Calculated properties

r2SCAN meta-GGA predicts that an O atom (bonded to 2 Ga and 1 Zn; 3.01 Å from the defect) at an O vacancy (charge 0; the missing O was bonded to 3 Ga; nearest metals Ga at 1.5 Å, Ga at 1.6 Å, Ga at 2.1 Å, Ga at 3.6 Å and Ga at 3.7 Å) in amorphous Ga-Zn-O with Ga:Zn = 5:1 (remark: such values missed their lab check; a learned potential made the glass) has a C_Q (e²qQ/h) of ¹⁷O of 5.60 MHz and an electric field gradient asymmetry parameter of 0.08.
HSE06 on r²SCAN geometries predicts that an O atom (bonded to 2 In and 2 Ga at 1.89 to 2.31 Å) in amorphous In-Ga-Zn oxide (In:Ga:Zn = 3:2:1) (defect-free, quenched sample 6) (remark: such values missed their lab check; a learned potential made the glass) has a C_Q (e²qQ/h) of ¹⁷O of 2.46 MHz.